With r2SCAN+rVV10, we obtain for interstitial Mo in 2H-WSe2 (P63/mmc) (remark: this charge state isn't settled) a QTAIM charge of the Mo atom with the defect in the +3 charge state of 1.29 e, a QTAIM charge of the Mo atom with the defect in the +2 charge state of 1.14 e, a QTAIM charge of the Mo atom with the defect in the +1 charge state of 0.97 e, a QTAIM charge of the Mo atom with the defect in the 0 charge state of 0.76 e and a QTAIM charge of the Mo atom with the defect in the -1 charge state of 0.69 e.